Computed values

## LiMnTiO4 (C2/c)
r²SCAN results
G-modulus: 67 GPa
elastic modulus (E): 170 GPa

## Sc4SeS5 (C2/m)
r2SCAN+rVV10 results
G-modulus: 36 GPa
elastic modulus (E): 90 GPa

## half-Heusler TaRuSb
r²SCAN results
G-modulus: 78 GPa
elastic modulus (E): 206 GPa

## MgZnGe2As4 (I-4)
r2SCAN+rVV10 results
G-modulus: 35 GPa
elastic modulus (E): 89 GPa